DFT results

* Ba₂SrO₃ (C2/m, #12), ordered C2/m structure: HSE06 E − E(Immm ordering) -0.327 meV/atom
* Na₂GaI₃ (C2/c, #15): HSE06 E − E(Immm ordering) -0.399 meV/atom
* Fe₉Al₂Ga (C2/m, #12), ordered C2/m structure: r²SCAN (remark: doubtful: it includes the strain energy of another functional's geometry) E − E(Immm ordering) 0.161 meV/atom
* Sr2SnS3 (C2/c): PBEsol+D3 (remark: doubtful: it includes the strain energy of another functional's geometry) E − E(Immm ordering) 0.409 meV/atom
* MgSn₂Se₃ (C2/m, #12), ordered C2/m structure: PBEsol E − E(Immm ordering) -0.671 meV/atom
* Ca₂CdO₃ (C2/m, #12): revTPSS (remark: doubtful: it includes the strain energy of another functional's geometry) E − E(Immm ordering) 1.505 meV/atom